{"compound": "melt-quenched amorphous InGaZnO4 (quench rate 3 K/ps)", "system": "Ga atom (bonded to 4 O; 3.35 Å from the defect) at an O vacancy holding one H (charge -1; as H on metal; the missing O was bonded to 2 In, 1 Ga and 1 Zn; nearest metals In at 1.3 Å, In at 2.1 Å, Ga at 2.3 Å, Zn at 2.7 Å and Ga at 3.4 Å)", "method": "HSE06 on r2SCAN geometries", "remark": "such values missed their lab check; a learned potential made the glass; metals trap two of the electrons, and in HSE06 such forms are almost never as stable as charge +1", "quadrupole coupling C_Q of ⁷¹Ga [MHz]": -22.2}